First-principles data

compound & symmetry & system & method & remark & formation energy [eV] \\
\hline
Mg$_2$La$_3$Pt$_2$AuIn & Amm2 & neutral Mg-on-In antisite defect (Mg$_{In}$), 36-atom cell, from the pure elements & SevenNet-l3i5 (machine-learned potential) & - & 0.4 \\
MoRh$_7$ & Fm$\bar{3}$m & neutral Mo-on-Rh antisite defect (Mo$_{Rh}$) (next to 2 Mo and 10 Rh), 32-atom cell, Rh-rich & PET-OMAD-S (machine-learned potential) & - & 0.5 \\
BeB2C2 & Pmmn & neutral C vacancy (site 2 of 3), 40-atom cell, from the pure elements & HSE06 & doubtful: it includes the strain energy of another functional's geometry & 5.1 \\
ZrSnS3Se & Imm2 & neutral S-on-Se antisite, 24-atom cell, from the pure elements & optB86b-vdW & doubtful: it includes the strain energy of another functional's geometry & -0.5 \\
In$_3$Al$_4$As$_7$ & Cm & neutral interstitial H (H$_{i}$), 42-atom cell, from the pure elements & LDA & doubtful: it includes the strain energy of another functional's geometry & 1.3 \\
Sn$_4$GeSi$_9$ & Cm & neutral interstitial O (O$_{i}$), 42-atom cell, from the pure elements & MACE-MPA-0 (machine-learned potential) & - & -3.1 \\
PtPd$_6$Au & P4/mmm & neutral Pd vacancy (V$_{Pd}$) (next to 2 Au, 8 Pd and 2 Pt), 32-atom cell, from the pure elements & PET-OMAD-S (machine-learned potential) & - & 1.4 \\
HfAuAl & P6$_3$/mmc & neutral Hf vacancy (V$_{Hf}$), 36-atom cell, from the pure elements & BEEF-vdW & doubtful: it includes the strain energy of another functional's geometry & 1.1 \\
In4As3Sb & P-4m2 & neutral In vacancy (next to 2 As and 2 Sb), 32-atom cell, from the pure elements & r2SCAN & doubtful & 2.7 \\
Ta$_4$CoSi & I422 & neutral Ta-on-Si antisite defect (Ta$_{Si}$), 24-atom cell, from the pure elements & HSE06 & doubtful: it includes the strain energy of another functional's geometry & 4.2 \\
Ga$_3$AlN$_2$P$_2$ & P1 & neutral Al vacancy (V$_{Al}$) (4-fold site), 32-atom cell, from the pure elements & r2SCAN & - & 2.7 \\
Pt$_5$S$_4$Se$_3$Te$_3$ & P3m1 & neutral Te-on-S antisite defect (Te$_{S}$) (site 3 of 4), 45-atom cell, from the pure elements & r²SCAN+D3(BJ) & - & -0.1 \\
ScBi$_2$S$_4$Br & C2/m & neutral S-on-Br antisite defect (S$_{Br}$), 48-atom cell, from the pure elements & HSE06 & - & 2.4 \\
Cd$_4$Zn$_3$SeTe$_6$ & R3m & neutral Cd vacancy (V$_{Cd}$) (site 1 of 4), 42-atom cell, from the pure elements & PBEsol & - & 2.1 \\
HfGa2 & Cmmm & neutral Hf vacancy, 36-atom cell, Hf-rich & PBEsol & - & 2.3 \\
Nb$_{14}$PtSn & Cmmm & neutral Pt-on-Nb antisite defect (Pt$_{Nb}$) (site 2 of 6), 32-atom cell, from the pure elements & HSE06 & doubtful: it includes the strain energy of another functional's geometry & -1.6 \\